Simulation summary

We ran DD-PBE0 on HSE06 geometries on Ta replacing Hf in o-HfO₂ (Pca2₁) (charge 0, spin 1/2, about C1 symmetry, nucleus: Ta with 7 O at 2.02 to 2.25 Å, part of the defect and with the most spin) (remark: transition-metal guests' couplings missed their lab check; much of the isotropic part may be the PAW potential's error; the PAW potential made test molecules' isotropic parts too large; the electron may be partly the host's own; the orbital term is left out, and may be large; the isotropic part lacks core polarization) and found that its Fermi contact term of the ¹⁸¹Ta hyperfine coupling is -549 MHz.